Calculated properties

r2SCAN+U gives O₁₃Sr₅Ti₅ (P1̄) a bulk modulus of 135 GPa.
DFT (r2SCAN) gives LaO₆Sr₂Ta (P1) a shear modulus of 58 GPa and a Young's modulus of 151 GPa.
DFT (r2SCAN) gives C₂Pb₇ (Pmma) a formation energy of 0.29 eV/atom.
DFT (PBEsol) predicts that Al₃Ge₃Ni (P3̄m1) has a formation energy of -0.18 eV/atom.
r2SCAN+U predicts that O₂V (P4₂/m) has a shear modulus of 71 GPa and a Young's modulus of 194 GPa.
r2SCANh gives B₂Be₂O₅ (C2) a formation energy of -2.71 eV/atom.
r2SCAN+U predicts that Fe₂K₂O₃ (P2₁/c) has a volume of 15.3 Å³/atom.
r2SCAN+U predicts that CoMg₂O₄ (P4₁22) (remark: the magnetic order is undecided) has a magnetic moment of 0.14 μB/atom.
r2SCAN+U predicts that F₄NiV (P4̄2₁m) has a formation energy of -2.65 eV/atom.
r2SCAN+rVV10 predicts that NaBi2VO6 (Cc) has a formation energy of -1.94 eV/atom.
r2SCAN+rVV10 predicts that Pd₅Te₄ (P2₁) has a magnetic moment of 0.00 μB/atom.
r2SCAN+rVV10 gives TlAgSn2Te2 (P3m1) a volume of 34.7 Å³/atom.
PBEsol+DMFT at 600 K with a fixed double counting gives AgF₅V (C2/c) (double counting: fixed, bands: pbesol, kelvin: 600) a magnetic ions' share of the states at the poorer edge of the gap by DMFT, taken as 0 if there is no gap or a wide band sets it of 0.00 %.
r2SCAN+rVV10 predicts that NiSO₃·5H₂O (P1) has a shear modulus of 19 GPa and a Young's modulus of 51 GPa.
r2SCAN+rVV10 predicts that O₆Rh₂Te (P3̄1m) has a magnetic moment of 0.00 μB/atom.
DFT (r2SCAN) predicts that Co₂Fe₆Hf₂Sn₃Ti₃ (R3̄m) has a shear modulus of 83 GPa and a Young's modulus of 205 GPa.
r2SCAN+rVV10 gives O₇RuY₂ (P1̄) a volume of 12.3 Å³/atom.
r2SCAN+rVV10 gives Bi₄Te₅ (P2₁/m) a volume of 35.0 Å³/atom.
DFT (r2SCAN) predicts that the (021) surface plane of BMnTc₂ (Cmcm) has a work function of 4.36 eV.
DFT (r2SCAN) predicts that AsCsO₃ (Pbcm) has a formation energy of -1.64 eV/atom.
r2SCAN+rVV10 predicts that ZnB4Sb3 (P1) has a volume of 17.6 Å³/atom.
DFT (r2SCAN) gives the (311) surface of Fe3Ni (Fm-3m) a surface energy of 2.62 J/m2.
DFT (r2SCAN) gives CeMnSe3 (Pnma) (remark: the magnetic order is undecided) a largest atomic moment of 4.02 μB, a magnetisation of 0.49 T and a size of the spin polarisation at Fermi level of 100 %.
r2SCAN+rVV10 predicts that CaCdGeSnTe₄ (Pmmm) has a volume of 29.5 Å³/atom.